Simulation summary

* MgCuAs in Pnma, (013) slab: r²SCAN surface energy σ 0.77 J m⁻²
* L21 YAg2In, (111) slab: r²SCAN surface energy σ 1.16 J m⁻²
* Ti3MoC3 in Cmcm, (010) surface: GGA-PBEsol surface energy σ 1.85 J m⁻²
* ScCu4Al in Cmmm, (201) slab: r²SCAN surface energy σ 1.68 J m⁻²
* L11 PdPt, (01-12) slab: r²SCAN surface energy σ 1.65 J m⁻²
* Sb7(AsF6)F34 in P-1, (1-11) surface: r2SCAN+rVV10 surface energy σ 0.14 J m⁻²
* Li6Nb2O7 in P-1, (001) slab: r²SCAN surface energy σ 0.62 J m⁻²
* C54 titanium disilicide, (001) slab: GGA-PBEsol surface energy σ 2.13 J m⁻²